Computed values

OsAgAc2O8 (#2) was studied in r²SCAN, where its field gradient Vzz (Ag) equals -8.57 ×10²¹ V/m², its field gradient's asymmetry (Ag) equals 0.47, its field gradient's asymmetry (Ac) equals 0.24, its field gradient Vzz (Os) equals 24.8 ×10²¹ V/m² and its field gradient's asymmetry (Os) equals 0.40. Sr2Pt3Ge (R-3m) was studied in r²SCAN, where its field gradient Vzz (Pt) equals -17.7 ×10²¹ V/m² and its field gradient's asymmetry (Pt) equals 0.44. AuZrHf2N (#123) was studied in r²SCAN, where its field gradient Vzz (Au) equals 3.62 ×10²¹ V/m², its field gradient's asymmetry (Au) equals 0.00, its quadrupole coupling size (Au) equals 47.8 MHz and its highest NQR line (Au) equals 23.9 MHz. Within r²SCAN, PtPdHf (#107) is found to have a field gradient Vzz (Hf) of 4.28 ×10²¹ V/m², a quadrupole coupling size (Hf) of 349 MHz and a highest NQR line (Hf) of 74.7 MHz.